First-principles data

At the ωB97M-V//r2SCAN+rVV10 level, the etch step *Hf + *NH2 + HI(g) → *Hf-I + NH3(g) (HI turning NH2 into NH3) on aminated monoclinic HfO₂(001) with bridging NH₂ and OH densities of 3.8 and 3.8 nm⁻² (surface area of 1.06 nm² per cell) (remark: not checked against measurements; a better way to the gas may need less; the surface is metastable, as it has a lower form) shows a desorption energy of the gaseous product of 1.26 eV.
At the HSE06-D3(BJ)//r2SCAN+rVV10 with a ωB97M-V cluster correction level, the etch step (*O)3SiF + HF(g) + HF(g) → (*O)2SiF2 + *OH + HF(g) (HF breaking the Si-O back bond, with a second HF as the proton's relay) on α-cristobalite SiO2(101) with 4.9 F per nm² (1.63 nm² cell) (remark: not checked against measurements; a better way to the gas may need less) shows a desorption energy of the gaseous product of 0.31 eV.
At the ωB97M-V//r2SCAN+rVV10 with a CCSD(T) cluster correction level, the reaction GeH4(g) + Cl* → GeH3* + HCl(g) (exchange with a surface group; the two bonds swap partners) at a surface Si atom on Cl/Si(001)-(2×1) (A = 2.36 nm² per surface cell) (remark: not checked against measurements; includes a rearrangement after desorption) shows a desorption energy of the gaseous product of -0.13 eV.
At the r2SCAN+rVV10 level, the etch step *CoBr + *Br → CoBr2(g) (the Co is an adatom, and takes Br from the terrace) on Co(0001) with 4.8×10¹⁴ Br/cm² on its terrace (surface area of 0.84 nm² per cell) (remark: not checked against measurements; the open-shell product is less sure; the product is barely a minimum) shows a desorption energy of the gaseous product of 3.00 eV.
According to RPBE//r2SCAN+rVV10, the reaction O-H* + ZrCp(NMe2)3 → O-Zr(C5H5)(NMe2)2* + HNMe2 (first ligand exchange) on hydroxylated α-Al₂O₃(0001) with 15.3 bridging OH/nm² (A = 1.37 nm² per surface cell) (remark: not checked against measurements; includes a rearrangement after desorption) has a desorption energy of the gaseous product of -1.39 eV.
According to ωB97M-V//r2SCAN+rVV10, the reaction N-H* + Mo(NtBu)2(NMe2)2 → N-Mo(NtBu)2(NMe2)* + HNMe2 (first ligand exchange) on beta-Si₃N₄ (0001) surface, 6.0 NH₂/nm² + 6.0 NH/nm² (A = 1.50 nm² per surface cell) (remark: not checked against measurements; includes a rearrangement after desorption) has a desorption energy of the gaseous product of -0.14 eV.
At the rev-vdW-DF2//r2SCAN+rVV10 level, the etch step *PtF + *F → PtF2(g) (the Pt is an adatom, and takes F from the terrace) on Pt(111) with 3.7×10¹⁴ F/cm² on its terrace (surface area of 1.07 nm² per cell) (remark: not checked against measurements; its electronic state is in doubt; the open-shell product is less sure; the product is barely a minimum) shows a desorption energy of the gaseous product of 2.18 eV.
At the r2SCAN+rVV10 level, the etch step *Zr + *OH + HF(g) → *Zr-F + H2O(g) (HF turning OH into H2O) on monoclinic ZrO₂(001), hydroxylated, with 7.5 bridging OH groups per square nanometre (surface area of 1.07 nm² per cell) (remark: not checked against measurements; a better way to the gas may need less) shows a desorption energy of the gaseous product of 0.60 eV.
According to HSE06-D3(BJ)//r2SCAN+rVV10 with a ωB97M-V cluster correction, the etch step (*Ge)(*GeH)(*Si)Si(OH) + HF(g) + HF(g) → (*Ge)(*GeH)SiF(OH) + *SiH + HF(g) (HF breaking the Si-Si back bond, with a second HF as the proton's relay) on Si0.5Ge0.5(100), with OH on each dimer's Si and H on its Ge, on alternate sides of the row (at the Si that starts bonded to O at 1.66, Si at 2.36, Ge at 2.40 and Ge at 2.47 Å, whose 2.36 Å bond breaks, 1.22 nm² cell) (remark: not checked against measurements; a better way to the gas may need less; one random arrangement of the alloy) has a desorption energy of the gaseous product of 0.45 eV.
At the rev-vdW-DF2//r2SCAN+rVV10 level, the etch step *NbOCl2 + *Cl → NbOCl3(g) (the Nb is an adatom, and takes Cl from the terrace) on Nb(110) with 3.3 Cl per nm² on its terrace (1.23 nm² cell) (remark: not checked against measurements) shows a desorption energy of the gaseous product of 4.32 eV and a desorption energy of the gaseous product (from its lowest adsorbed form found) of 4.76 eV.
At the rev-vdW-DF2//r2SCAN+rVV10 level, the etch step *WCl3 + *Cl → WCl4(g) (the W is an adatom, and takes Cl from the terrace) on W(110) with 3.5×10¹⁴ Cl/cm² on its terrace (surface area of 1.13 nm² per cell) (remark: not checked against measurements; a structure isn't fully relaxed; the open-shell product is less sure) shows a desorption energy of the gaseous product of 5.45 eV.
According to rev-vdW-DF2//r2SCAN+rVV10, the etch step *OH + *OH → *O + H2O(g) (H2O forming from OH and a neighbouring OH; once the site has reacted with 2 HF) on bare (001) face of tetragonal-phase SrTiO₃, terminated by a SrO plane (surface area of 1.21 nm² per cell) (remark: not checked against measurements; a better way to the gas may need less) has a desorption energy of the gaseous product of 1.00 eV.
According to ωB97M-V//r2SCAN+rVV10 with a CCSD(T) cluster correction, the reaction GeH4(g) + Cl* → H* + GeH3Cl(g) (exchange with a surface group; the two bonds swap partners) at a surface Ge atom on Cl-terminated Ge(110) (A = 1.36 nm² per surface cell) (remark: not checked against measurements; includes a rearrangement after desorption; includes the strain of a crowded layer) has a desorption energy of the gaseous product of -1.06 eV.
According to r2SCAN+rVV10, the etch step *Ni + *Cl → NiCl(g) (the Ni is an adatom, and takes Cl from the terrace) on NiAl(110) with 1.1 Cl per nm² on its terrace (surface area of 0.92 nm² per cell) (remark: not checked against measurements; the open-shell product is less sure) has a desorption energy of the gaseous product of 3.57 eV.
According to r2SCAN+rVV10, the ligand transfer F* + BCl3 → Cl* + BFCl2, which hands Cl to a top Zr atom (originally bonded to 6 F; already with 2 Cl in place of as many F) on β-ZrF₄ (100) facet (surface area of 1.54 nm² per cell) (remark: not checked against measurements; includes a rearrangement after desorption; other bonds change too) has a desorption energy of the gaseous product of -0.58 eV.
At the rev-vdW-DF2//r2SCAN+rVV10 level, the etch step *Ti + *OH + HBr(g) → *Ti-Br + H2O(g) (HBr turning OH into H2O; once the site has reacted with 1 HBr) on bare rutile TiO2(110) (1.15 nm² cell) (remark: not checked against measurements; a better way to the gas may need less; sensitive to the slab's thickness) shows a desorption energy of the gaseous product of 1.67 eV.